Calculated properties

crystal; symmetry; system; theory; result
Fe5Ga intermetallic; No. 12; nonmagnetic calculation; HSE; electronic DOS in a window of about ±0.2 eV centered on the Fermi energy 0.602 states/eV per atom
Ti3VCrN5; R3m; -; MGGAC; "electronic DOS in a window of about ±0.2 eV centered on the Fermi energy 0.418 states/eV per atom; spin polarization ratio near the Fermi energy 1.73 %; largest single-site spin moment (m_max) 2.487 Bohr magnetons"
Ag3Hg; Pm-3m; -; GGA-PBEsol; "electronic DOS in a window of about ±0.2 eV centered on the Fermi energy 0.264 states/eV per atom; average electron speed at the Fermi level 12.31 10⁵ m/s"
CuAl2-type Cr2B; -; -; WC; electronic DOS in a window of about ±0.2 eV centered on the Fermi energy 0.873 states/eV per atom
Sc4ZrAu intermetallic; No. 123; -; rev-vdW-DF2; electronic DOS in a window of about ±0.2 eV centered on the Fermi energy 1.518 states/eV per atom
6R-TaSe2; R3m; +0.5% biaxial strain in the (0001) plane; HSEsol; electronic DOS in a window of about ±0.2 eV centered on the Fermi energy 0.487 states/eV per atom
calcium palladium phosphide (CaPdP); No. 194; -2% equibiaxial strain in (10-10); WC; electronic DOS in a window of about ±0.2 eV centered on the Fermi energy 0.636 states/eV per atom
UIr2; Fd-3m; -; mBEEF; "electronic DOS in a window of about ±0.2 eV centered on the Fermi energy 1.495 states/eV per atom; spin polarization ratio near the Fermi energy 43.82 %; largest single-site spin moment (m_max) 1.680 Bohr magnetons"